Computed values

Q: What does WC give for TaZrSi2 (space group R-3m) (+1% biaxial strain in the (0001) plane) (remark: doubtful)?
A: The ⟨v_F⟩ is 5.286 10⁵ m/s.